formula & symmetry & theory & remark & mean distance from the Fe site to its 10 nearest neighbours [Å] \\
\hline
intermetallic Pt$_{10}$FeNi & P2/m, No. 10 & r²SCAN & not the ground state & 2.676 \\